Calculated properties

formula, theory, remark, result
isolated Cu adatom on Cu(111) with in-surface Bi at a concentration of 1/4 ML, r2SCAN+rVV10, not checked against measurements; the added element's arrangement is assumed, "surface migration energy by the hopping mechanism, easiest direction 0.406 eV; Ea (exchange mechanism, adatom with surface atom) 0.705 eV"
isolated Mo adatom on Ru(0001) with 0.25 ML of Mo substituted into the surface layer, r2SCAN+rVV10, not checked against measurements; the added element's arrangement is assumed, "surface migration energy by the hopping mechanism, easiest direction 0.999 eV"